- Al2 As2 Ga1 P1 (P3m1), [0001] axis strained uniaxially by +0.75%: DFT-PBE mean transverse strain ε_trans -0.139 %